First-principles data

With r2SCAN+rVV10, we obtain for trilayer WS2–MoS2–WS2 stacked AbA–BcB–CaC from the bottom up (stacking notation starts at the bottom, capitals mark anions, common in-plane lattice imposed on the layers) (remark: not checked against measurements) a zone-center VBM energy with the top-side vacuum level set to zero of -5.538 eV, a layer 1 character of the valence-band maximum (bottom layer = 1) of 17 %, a layer 2 character of the valence-band maximum (bottom layer = 1) of 49 %, a layer 3 character of the valence-band maximum (bottom layer = 1) of 34 %, an E_CBM at K w.r.t. the vacuum above the top surface of -4.420 eV and a layer 1 character of the conduction-band minimum (bottom layer = 1) of 0.00 %. Calculations on a stack of MoSe2, WSe2 and MoSe2 (bottom to top) in AbA BcB CaC stacking (sites lettered from the bottom, anions in capitals, strained to a common lattice) with rev-vdW-DF2 (remark: not checked against measurements) yield a VBM relative to the vacuum level above of -5.252 eV and a conduction band minimum relative to the top vacuum level of -4.216 eV. With optB86b-vdW, we obtain for a 4-layer stack of BN in Ab Ba Ab Ba stacking (sites lettered from the bottom, anions in capitals) (remark: not checked against measurements) a VBM relative to the vacuum level above of -5.994 eV and a conduction band minimum relative to the top vacuum level of -1.731 eV. With optB86b-vdW, we obtain for an antiparallel SnS2/GaS heterobilayer with AbbA BaC stacking (SnS2 on top) (stacking notation starts at the bottom, capitals mark anions, common in-plane lattice imposed on the layers) (remark: not checked against measurements) a VBM relative to the vacuum level above of -6.315 eV and a conduction band minimum relative to the top vacuum level of -5.364 eV. With rev-vdW-DF2 with spin-orbit coupling, we obtain for a bilayer of α-In2Se3-type In2S3 (fourfold side down) on α-In2Se3-type In2S3 (fourfold side up) in AcBbA BcCaB stacking (sites lettered from the bottom, anions in capitals) (remark: not checked against measurements; a layer's own planes slip at some shifts, so it may keep its form only by symmetry) a valence band edge relative to the vacuum level above the top surface (at 0.29 of the distance from Γ to M) of -7.174 eV, a layer 1 character of the valence-band maximum (bottom layer = 1) of 99 %, a layer 2 character of the valence-band maximum (bottom layer = 1) of 1 %, a vacuum-aligned CBM at the Gamma point (top-side vacuum reference) of -6.278 eV, a layer 1 character of the conduction-band minimum (bottom layer = 1) of 48 % and a layer 2 character of the conduction-band minimum (bottom layer = 1) of 52 %. Calculations on a 5-layer stack of WSe2 in AbA BcB CbC BcB CaC stacking (sites lettered from the bottom, anions in capitals) with rev-vdW-DF2 with spin-orbit coupling (remark: not checked against measurements) yield a valence band edge Ev(K) relative to the vacuum above the top surface of -5.085 eV, a layer 1 character of the valence-band maximum (bottom layer = 1) of 0.00 %, a layer 2 character of the valence-band maximum (bottom layer = 1) of 0.00 %, a layer 3 character of the valence-band maximum (bottom layer = 1) of 0.00 %, a layer 4 character of the valence-band maximum (bottom layer = 1) of 1 % and a layer 5 character of the valence-band maximum (bottom layer = 1) of 99 %. Calculations on an α-In2Se3-type monolayer of Ga2Se3 (at +1% biaxial strain, relaxed from a polar start, fourfold metal below and sixfold above) with HSE06 on r2SCAN+rVV10 geometries (remark: not checked against measurements) yield a valence band edge relative to the vacuum level above the top surface (at 0.33 of the distance from Γ to M) of -6.700 eV and a vacuum-aligned CBM at the Gamma point (top-side vacuum reference) of -4.918 eV. With optB86b-vdW, we obtain for the SnSe2/Ga2Se3 heterobilayer with polar α-In2Se3-type Ga2Se3 (1×1/1×1 stack, matching strain applied to the polar layer, its 6-fold side facing SnSe2 and its polarization P pointing away) (remark: not checked against measurements) a VBM relative to the vacuum level above of -6.101 eV and a conduction band minimum relative to the top vacuum level of -5.371 eV. Calculations on a single layer of NbOI2-type NbOCl2 (at +4% strain along the metal-oxygen chain axis with the other axis held, relaxed from a polar start) with GGA-PBEsol (remark: not checked against measurements) yield a VBM relative to the vacuum level above of -5.859 eV and a conduction band minimum relative to the top vacuum level of -4.750 eV. Calculations on a 4 ML thick MoS2 film stacked as AbA-CaC-AcA-CbC (stacking listed bottom to top, anions in uppercase) with rev-vdW-DF2 (remark: not checked against measurements) yield a VBM relative to the vacuum level above of -5.607 eV and a conduction band minimum relative to the top vacuum level of -4.622 eV. With optB86b-vdW, we obtain for monolayer PtSe2 on monolayer SnS2 (parallel, AbC BcA stacking) (stacking notation starts at the bottom, capitals mark anions, common in-plane lattice imposed on the layers) (remark: not checked against measurements) a VBM relative to the vacuum level above of -5.784 eV and a conduction band minimum relative to the top vacuum level of -5.355 eV. With HSE06 on r2SCAN+rVV10 geometries, we obtain for a 3-layer stack of H-MoTe2 in AbA BcB CaC stacking (stacking listed bottom to top, anions in uppercase) (remark: not checked against measurements) a valence band edge Ev(K) relative to the vacuum above the top surface of -5.206 eV, a layer 1 character of the valence-band maximum (bottom layer = 1) of 0.00 %, a layer 2 character of the valence-band maximum (bottom layer = 1) of 1 %, a layer 3 character of the valence-band maximum (bottom layer = 1) of 99 %, a conduction-band minimum (CBM) located 0.60 of the way from Γ to K, measured from the upper-surface vacuum level of -3.803 eV and a layer 1 character of the conduction-band minimum (bottom layer = 1) of 38 %.